Simulation summary

compound; space group; system; theory; result
GaAlO3; R-3; -0.8% biaxial strain in the (0001) plane; PET-MAD-S 1.6+D3(BJ) (machine-learned potential); softest optical mode frequency at q = 0 (negative if unstable) 187.7 cm-1
BeZn2S2Se; P3m1; -; PBE0@PBE; calculated bandgap energy 3.62 eV
Ga3AlP4; R3m; -; MACE-MPA-0+D3(BJ) (machine-learned potential); cell volume per atom 20.2 Å³ per atom
Cu2GaVSe4; I-4; on the lattice of Cu2GaAlSe4; r2SCAN; largest local magnetic moment (spin contribution) 1.777 μ_B